r2SCAN meta-GGA gives B2LuNi3 (space group P6/mmm) a magnetization M of 0.00 μB/atom.
r2SCAN+U predicts that FeOF (space group Cmcm) has a highest magnetic moment on any atom of 3.97 μB, a μ0M of 0.00 T and an energy gain of the FM state over the most stable alternative spin configuration of -242.9 meV per magnetic atom. Experiment gives FeOF (tetragonal, P42/mnm) an ordered moment of 4.8 μB (for Fe, neutron diffraction).